Simulation summary

Crystal, Space group, Case, Functional, Remark, Result
protolytic elimination of HCl from Rh(NH₂)₂Cl + NH₃ to form Rh(NH₂)₃ in the gas phase, -, -, CCSD(T)//ωB97X-D3(BJ), the same calculation in ωB97M-V missed its lab check on transition metals' reaction enthalpies, heat of reaction ΔH at 298 K 53.4 kJ/mol
NiSi, "Pnma, orthorhombic", "defect complex of Ge_Si with off-centre O_Ni, MnP-type lattice, 96-site simulation cell, pair at r = 2.86 Å, nominal site separation 2.39 Å, coordination shells share no host atoms, 3 Si around O", PBEsol on rescaled r2SCAN geometries, not checked against measurements; may include binding to the vacancy beside O, binding energy (positive for attraction) 0.182 eV
polar orthorhombic (Pca21) ZrO2 with Ga on 6.25% of the cation sites and compensating vacancies on 1.56% of the O sites, -, "(001) film at +2% biaxial strain, one quasi-random Zr30Ga2O63 cell", r2SCAN+rVV10, -, average first-shell bond length of Ga 1.945 Å
one Ar atom on free-standing monolayer 1H-WS2 with a vacancy of one W and three of its S neighbours (cut from the upper face), -, -, transition-state theory on RPBE-D3(0) on r2SCAN+rVV10 geometries, "not checked against measurements; the defect has reconstructed, with an atom moved to another site; rough, by a factor of ten or more; no tunnelling", log10 of the permeation rate per pore in s⁻¹ from the gas at 1 bar and 25 °C -64.8; log10 of the permeation rate per pore in s⁻¹ from the gas at 1 bar and 400 °C -25.3
monolayer NbOI₂ in the NbOI₂-type structure, -, "+1% biaxial strain, structure with the cell's two metal atoms off-centred in opposite directions, polar-form lattice", r²SCAN, not checked against measurements, relative energy (polar phase set to zero) 8.46 meV per 8-atom cell
amorphous ternary oxide containing indium and zinc in a mole ratio of 1 to 5, -, "Zn atom (bonded to 5 O; to 4 O without the defect; 2.17 Å from the defect) at interstitial H (charge -1; as a hydroxyl; nearest metals Zn at 2.2 Å, Zn at 2.3 Å, Zn at 2.4 Å, Zn at 2.4 Å and Zn at 2.5 Å)", LAK on r2SCAN geometries, "such values missed their lab check; a learned potential made the glass; metals trap two of the electrons, and in HSE06 such forms are almost never as stable as charge +1; includes a lasting rearrangement of the glass", zinc-67 quadrupolar coupling C_Q 15.2 MHz
bare zinc-blende ZnS(110), -, "N atom (bonded to 2 C, and to Zn of the surface) of intact adsorbed pyridine, coverage 0.82 per nm²", PBEsol ΔSCF on r2SCAN+rVV10 geometries, "not checked against measurements; less sure, as electrons probably drifted into a level that the hole pulls down", ΔE_B(N 1s) vs. N bonded to 2 C in the free pyridine molecule 0.56 eV
gaseous LaCl2(OSiMe3), -, name: dichloro(trimethylsiloxo)lanthanum, G0W0@ωB97X-D3(BJ)//ωB97X-D3(BJ), not checked against measurements, "E_B of occupied level 7 (numbered from the HOMO, degenerate levels grouped) 12.7 eV; E_B of occupied level 8 (numbered from the HOMO, degenerate levels grouped) 13.7 eV; E_B of occupied level 9 (numbered from the HOMO, degenerate levels grouped) 14.0 eV; E_B of occupied level 10 (numbered from the HOMO, degenerate levels grouped) 14.5 eV; E_B of occupied level 11 (numbered from the HOMO, degenerate levels grouped) 15.9 eV; E_B of occupied level 12 (numbered from the HOMO, degenerate levels grouped) 22.1 eV"
ordered Hf₀.₅Zr₀.₅O₂, "P2₁, monoclinic", "Auᵢ defect, ordered phase of the alloy", HSE, this charge state isn't settled, Au–Zr nearest-neighbour bond length for charge -3 2.43 Å
V_O in a-In-Ga-Zn-O (In:Ga:Zn = 2:1:3), -, "mean over 4 sites with 1 In + 1 Ga + 2 Zn around the O site, Fermi level at the conduction band minimum, against ½O2", HSE, a learned potential made the glass; not checked against measurements, "defect formation energy, q = +2 2.52 eV"
bare Al(111), -, "ordered monolayer of the amine C4H11N (R-NH2 → RNH2*, R = butyl), 4.84 molecules per nm², 1 per cell", BEEF-vdW on rev-vdW-DF2 geometries, "this kind of calculation missed its lab check; such changes were mostly too negative; a thicker slab binds a little more weakly; its size may be too small, as electrons can leak through the layer", overlayer-induced change in work function ΔW -2.35 eV
clean Ir(111), -, "ordered monolayer of the sulfonic acid C4H10O3S (R-SO3H → RSO3* + ½ H2, R = butyl), 4.49 molecules/nm², 2 per cell", BEEF-vdW on rev-vdW-DF2 geometries, not checked against measurements; a thicker slab probably binds a little more strongly, energy change per molecule on reaction of the gas with the uncoated surface (negative if energy is released) -0.73 eV
zinc-blende CSi, -, "Sᵢ defect, in the lowest-lying minimum on its diffusion path", r²SCAN, not checked against measurements, "defect relaxation volume in charge state +2 at E_F = E_VBM 20.9 Å³; relaxation volume for q = +2, E_F at the CBM 20.0 Å³"
luzonite Ga₀.₇₅Al₀.₂₅As, "P-43m, cubic", "Sr_Ga defect, ordered phase of the alloy", r²SCAN, -, "Sr–As nearest-neighbour bond length for charge 0 2.85 Å; off-center distance of the Sr dopant, charge state 0 0.52 Å; Sr–As nearest-neighbour bond length for charge -1 2.85 Å; off-center distance of the Sr dopant, charge state -1 0.59 Å"
surface-bound AlH(hfacac) on Cu(111), -, hfac: hexafluoroacetylacetonate, rev-vdW-DF2, -, "d_min(Al–Cu), adsorbate Al to surface Cu 2.43 Å; d_min(H–Cu), adsorbate H to surface Cu 1.69 Å; Al–H bond distance in the adsorbate 1.73 Å; Al–O bond distance in the adsorbate 1.83 Å; O–C bond distance in the adsorbate 1.29 Å; largest C-C bond length inside the adsorbate 1.53 Å"
wurtzite Zn0.67Mg0.33O with Al on 12.5% of the cation sites and compensating vacancies on 6.25% of the cation sites, -, "stress-free, one quasi-random Zn23Mg16Al6O48 cell, uniform polarization reversal through the layered hexagonal structure", GGA-PBEsol, the same calculation in r2SCAN+rVV10 missed its lab check; real films switch at far lower fields, "intrinsic coercive field from max. dE/dP along the path, forward switching 9.7 MV/cm; backward intrinsic coercive field (maximum-slope estimate from the switching path) 9.0 MV/cm"
N on O's site with added H near the interface of amorphous Al2O3 on β-Ga2O3(-201), -, "β-Ga₂O₃, d = 1.1 Å from interface 1", HSE, one site in one model; the passivant doesn't stay bonded at the defect, "net spin moment, q = +2 0.00 Bohr magnetons"
the gas-phase ligand exchange Ti(CH3)2Br2 + Al(CH3)3 → Ti(CH3)3Br + Al(CH3)2Br, -, -, collision-limit rate theory on ωB97M-V//ωB97X-D3(BJ), "not checked against measurements; no saddle was found, and the real rate may be far lower", upper bound on log10(reaction probability per collision) at 100 °C (high-pressure limit) -1.3; upper bound on log10(reaction probability per collision) at 200 °C (high-pressure limit) -0.9; upper bound on log10(reaction probability per collision) at 300 °C (high-pressure limit) -0.7; upper bound on log10(reaction probability per collision) at 400 °C (high-pressure limit) -0.5
Ni(iPr-amd)2* → Ni(CH₃CH(CH₂)NC(CH₃)NCH(CH₃)CH₃)(iPr-amd)* + H* on Al/Ni-terminated NiAl(110) with 1.8 CH₃CH(CH₂)CH₃ per nm² preadsorbed, -, "1.64 nm² cell, iPr-amd: N,N'-diisopropylacetamidinate", harmonic transition-state theory on rev-vdW-DF2, "this method missed its lab check on clean surfaces' barriers; may be too fast, as any rise to the separated fragments isn't counted", log10(k_f/s⁻¹) at 200 °C 3.6; log10(k_f/s⁻¹) at 300 °C 5.2; log10(k_f/s⁻¹) at 400 °C 6.3
a-In–Ga–Zn–O with cation ratio In:Ga:Zn = 4:2:3, -, "O atom (bonded to 2 In, 1 Ga and 1 Zn; 3.16 Å from the defect) at an O vacancy (charge +2; the missing O was bonded to 2 In, 1 Ga and 1 Zn; nearest metals In at 2.1 Å, Zn at 2.3 Å, Ga at 2.5 Å, In at 2.7 Å and In at 3.4 Å)", LAK on r2SCAN geometries, such values missed their lab check; a learned potential made the glass, ¹⁷O C_Q 3.27 MHz
"one Ta atom on free-standing pristine monolayer h-BN, at 4% biaxial tension", -, -, RPBE on r2SCAN+rVV10 geometries, the same calculation in r2SCAN+rVV10 missed its lab check, "−ΔE_ads at the most stable site, relative to the free atom 0.35 eV; E_TS (through-sheet penetration, free atom = 0) 2.59 eV"
monoclinic HfO₂, -, "Mg_Hf-W_Hf pair, charge -2, spin 1, about C1 symmetry, nucleus: Hf with 7 O at 2.04 to 2.25 Å, 3.42 Å from the atom with the most spin", PBEsol on HSE06 geometries, -, net spin within the atom's Voronoi cell 0.012 electrons
monoclinic O₂Zr, "P2₁/c, monoclinic", "Au_Zr defect, charge 0, spin 1/2, about C1 symmetry, nucleus: Zr with 7 O at 2.05 to 2.29 Å, 2.12 Å from the atom with the most spin", DD-PBE0 on HSE06 geometries, this charge is never the stable one; the isotropic part lacks core polarization, "b(⁹¹Zr) (axial hf coupling, A∥ = a + 2b) 0.64 MHz"
magnesium replacing one molybdenum atom 4.6 Å beneath the silicon-terminated (10-11) face of hexagonal MoSi₂, -, -, rev-vdW-DF2, this method missed its lab check on pure metals, formation energy of substitutional Mg on the Mo site (referenced to the elemental solids) 2.56 eV
clean Ru(0001), -, "band of the scissor of CH2 bonded to C and Zn (one mode per cell) at the reacting site before the step ZnEt* → Zn* + Et* (earlier: ZnEt2 dissociates at its bond to Et), lateral cell size 1.0 nm²", GGA-PBEsol, not checked against measurements, IR band intensity per simulation cell (electric field along the surface normal) 0.1 km/mol
C, Fd-3m, "N on C's site, net spin 0 μB at charge +1 and 1 μB at charge 0", HSE, such values missed their lab check, "Franck–Condon relaxation energy in charge state +1 after a vertical transition from charge state 0 1.36 eV; Huang–Rhys factor on the q = +1 potential energy surface, starting from the q = 0 structure 13; effective phonon energy at charge +1, +1/0 configuration coordinate 101 meV; Franck–Condon relaxation energy in charge state 0 after a vertical transition from charge state +1 1.30 eV; Huang–Rhys factor on the q = 0 potential energy surface, starting from the q = +1 structure 15; effective phonon energy at charge 0, +1/0 configuration coordinate 87 meV"
corundum (Al₂O₃), -, "Mg_Al-Cuᵢ pair, charge 0, atom: O with 3 Al at 1.84 to 1.95 Å, 1 Cu at 2.08 Å and 1 Mg at 2.09 Å, 2.1 Å from the defect", r²SCAN, -, QTAIM atomic charge of O in the ground state -1.63 e; change in O Bader charge relative to the perfect crystal 0.05 e
Si vacancy with added 3 H near the interface of SiO2 on 4H-SiC(11-20), -, "4H-SiC side, 2.3 Å from interface no. 1", TASK, one site in one model; the same calculation in HSE06 missed its lab check, E(0/-1) − E_V in terms of the 4H-SiC valence band edge 1.13 eV
Zr-O cleavage by aqueous HO₂⁻ (O-O bond preserved) in a Zr(OH)₃-OZr(OH)₃ cluster representing ZrO₂, -, "pathway with the entering group first bound to the metal, at 1 M etchant with 3 more explicit waters", ωB97M-V/SMD//B3LYP-D4, "this method missed its lab check; includes the metal's uptake of water; the metal may hold too few waters; forms with a further bridge, which can be much lower, were left out", "reactant-complex free energy at 25 °C, referenced to the free reactants -92.3 kJ/mol; free energy of the Zr–O bond-forming transition state TS1 relative to the isolated reactants at 25 °C -81.9 kJ/mol; ΔG for forming the first intermediate, with the bond unbroken and a new non-water ligand on the metal, from the separate reactants at 25 °C -120.2 kJ/mol; free energy of intermediate 2, with the bond unbroken and a new non-aqua ligand on the metal centre, relative to the isolated reactants at 25 °C -124.9 kJ/mol; G(TS3, H transfer) − G(isolated reactants) at 25 °C -96.4 kJ/mol; relative Gibbs energy of IM3 (bond unbroken, new non-aqua ligand on the metal center, separated reactants = 0, 25 °C) -142.1 kJ/mol"
Si-I, -, "N_Si-S_Si pair, charge 0, spin 1/2, about C3v symmetry, nucleus: Si with 4 Si at 2.35 to 2.36 Å, 3.84 Å from the atom with the most spin, mean of 3 alike", PBEsol on HSE06 geometries, the cell is far too small for this state; sensitive to the k-mesh, net spin within the atom's Voronoi cell 0.007 electrons
glassy La₂Si₂O₇, -, "reaction La-O + HCl → La-Cl + H-O of one molecule with one La-O bond, one representative bond of length 2.46 Å between the attacked La (bound to 6 O) and the departing O (bound to 1 Si and 2 La, at 120° and 132° to the bond)", PBE0-D3(BJ) on r2SCAN+rVV10 geometries, a learned potential made the glass; the molecule falls apart with no barrier, calculated Γ-point band gap of the product supercell 6.67 eV
gaseous Rh(OAc)2, -, name: bis(acetato)rhodium, G0W0@ωB97X-D3(BJ)//ωB97X-D3(BJ), not checked against measurements, "E_B of occupied level 13 (numbered from the HOMO, degenerate levels grouped) 16.2 eV; E_B of occupied level 14 (numbered from the HOMO, degenerate levels grouped) 16.3 eV; E_B of occupied level 15 (numbered from the HOMO, degenerate levels grouped) 16.6 eV; E_B of occupied level 16 (numbered from the HOMO, degenerate levels grouped) 16.8 eV; E_B of occupied level 17 (numbered from the HOMO, degenerate levels grouped) 18.5 eV; E_B of occupied level 18 (numbered from the HOMO, degenerate levels grouped) 24.4 eV"